First-principles data

crystal & system & functional & remark & shortest nonbonded distance from adsorbate Cl to surface O [Å] & largest change in B-Cl bond length on adsorption [Å] \\
\hline
BCl$_{3}$ on a-SiO$_{2}$ with 4.1 F per nm² & coverage 0.69 per nm², intact & r2SCAN+rVV10 & one small patch, and a learned potential made the glass; the surface is metastable, as it has a lower form; at best metastable, as a reacted form is lower in r2SCAN+rVV10 & 3.22 & 0.002 \\